Crystal  Symmetry  System  Method  Remark  Result
cubic PtRh₃Al₄  Im-3m, no. 229  -  PBEsol  -  density of states within about 0.2 eV of the Fermi level 0.532 states/eV per atom
rhombohedral In₃GaBSb₅  R3m, no. 160  -  MVS  -  density of states within about 0.2 eV of the Fermi level 0.039 states/eV per atom
Zr6SiP2  P-62m  -  LDA  -  density of states within about 0.2 eV of the Fermi level 0.344 states/eV per atom
tetragonal BaMg₂LaFe  P4/mmm, no. 123  -2% biaxial strain in the (001) plane  HSE06  -  density of states within about 0.2 eV of the Fermi level 0.487 states/eV per atom
rhombohedral HfZrVS₆  R3, no. 146  -  rVV10+SOC  -  density of states within about 0.2 eV of the Fermi level 0.550 states/eV per atom; largest spin moment on one atom 1.074 μB; largest orbital moment on one atom, in size 0.026 μB
quaternary Heusler CrFeCoGe  F-43m, no. 216  +1.6% biaxial strain in the (001) plane, other dimensions held  HSE12s  -  density of states within about 0.2 eV of the Fermi level 0.442 states/eV per atom; spin polarisation near the Fermi level -17.93 %; largest spin moment on one atom 3.024 μB
tetragonal UWN₄  P4/mmm, no. 123  +1% biaxial strain in the (001) plane  revTPSS  -  density of states within about 0.2 eV of the Fermi level 0.430 states/eV per atom
monoclinic PdCdCu₃  C2/c, no. 15  -  HSE06  -  density of states within about 0.2 eV of the Fermi level 0.231 states/eV per atom
Sr2MgAl3  Cm  -  LDA  -  density of states within about 0.2 eV of the Fermi level 0.495 states/eV per atom
orthorhombic Ru₂CuAl₆  Immm, no. 71  -  HSE06  -  density of states within about 0.2 eV of the Fermi level 0.358 states/eV per atom
CaAu5  P6/mmm  -  LDA  doubtful  density of states within about 0.2 eV of the Fermi level 0.337 states/eV per atom
trigonal Hf₂VS₄Se₂  P3m1, no. 156  -  rev-vdW-DF2  -  density of states within about 0.2 eV of the Fermi level 0.245 states/eV per atom; spin polarisation near the Fermi level -13.91 %; largest spin moment on one atom 0.970 μB
tetragonal ZrCrGe  I4/mmm, no. 139  -  PBEsol  not the ground state; doubtful  density of states within about 0.2 eV of the Fermi level 0.679 states/eV per atom
La4Ag3Li  Pmm2  -  r2SCAN  -  density of states within about 0.2 eV of the Fermi level 0.918 states/eV per atom
rhombohedral HfTa₂VC₃  R3m, no. 160  -2% biaxial strain in the (0001) plane  BEEF-vdW  -  density of states within about 0.2 eV of the Fermi level 0.700 states/eV per atom; energy relative to the unstrained cell 13.84 meV/atom; mean in-plane stress, positive in tension -9.648 GPa
monoclinic HfTa₂Se₄  C2/m, no. 12  -  HSE06  -  density of states within about 0.2 eV of the Fermi level 0.307 states/eV per atom
tetragonal CaIn₂Sb  P4/mmm, no. 123  on the lattice of CaIn2Bi  WC  -  density of states within about 0.2 eV of the Fermi level 0.437 states/eV per atom
monoclinic VZrS₂Se₂  C2/m, no. 12  -  r²SCAN+D3(BJ)  -  density of states within about 0.2 eV of the Fermi level 0.350 states/eV per atom; spin polarisation near the Fermi level 73.26 %; largest spin moment on one atom 1.336 μB
cubic CrCu₃  Pm-3m, no. 221  -  WC  not the ground state  density of states within about 0.2 eV of the Fermi level 0.616 states/eV per atom; mean Fermi velocity 4.025 10⁵ m/s; spin polarisation near the Fermi level 1.45 %; largest spin moment on one atom 3.127 μB
orthorhombic YSi₂  Cmcm, no. 63  -  r2SCAN  -  density of states within about 0.2 eV of the Fermi level 0.440 states/eV per atom
W2Co2NiRh  C2  -  LDA  -  density of states within about 0.2 eV of the Fermi level 1.063 states/eV per atom
tetragonal MnAu₄Mg₃  I4/mmm, no. 139  +2.25% biaxial strain in the (001) plane  vdW-DF-C09  -  density of states within about 0.2 eV of the Fermi level 0.352 states/eV per atom; spin polarisation near the Fermi level -18.20 %; largest spin moment on one atom 3.858 μB
tetragonal Au₂CuPbS₄  I-42m, no. 121  -  r2SCAN  -  density of states within about 0.2 eV of the Fermi level 0.589 states/eV per atom
trigonal W₂MnTe₄Se₂  P3m1, no. 156  -  MS-PBEl  not the ground state  density of states within about 0.2 eV of the Fermi level 0.166 states/eV per atom; spin polarisation near the Fermi level 97.01 %; largest spin moment on one atom 3.474 μB
La3PbN2  I4/mmm  -  r2SCAN  -  density of states within about 0.2 eV of the Fermi level 0.502 states/eV per atom
Nb3W2  C2/m  on the lattice of V3W2  PBEsol  -  density of states within about 0.2 eV of the Fermi level 0.482 states/eV per atom; shear modulus (Hill average) 150.2 GPa; Young's modulus (Hill average) 404.9 GPa; Poisson's ratio (Hill average) 0.347; longitudinal speed of sound in a polycrystal 6.475 km/s; transverse speed of sound in a polycrystal 3.132 km/s
orthorhombic Nb₃Cr  Immm, no. 71  -  r2SCAN  -  density of states within about 0.2 eV of the Fermi level 1.030 states/eV per atom; mean Fermi velocity 4.137 10⁵ m/s; energy relative to the C2/m structure 1.27 meV/atom
monoclinic PdPt₂AsTe  P2₁/m, no. 11  -  rMS-RPBEl  -  density of states within about 0.2 eV of the Fermi level 0.472 states/eV per atom
Y2CoPdC  P4/mmm  -  r2SCAN  -  density of states within about 0.2 eV of the Fermi level 0.449 states/eV per atom
tetragonal BaSr₂CdSb₂O  I4mm, no. 107  -  SCAN  -  density of states within about 0.2 eV of the Fermi level 0.166 states/eV per atom
alpha-Ta2C  P-3m1  -  WC  -  density of states within about 0.2 eV of the Fermi level 0.247 states/eV per atom
CdSr2RhO5  Immm  -2.25% biaxial strain in the (001) plane  r2SCAN  -  density of states within about 0.2 eV of the Fermi level 0.200 states/eV per atom; energy relative to the unstrained cell 12.70 meV/atom; mean in-plane stress, positive in tension -6.543 GPa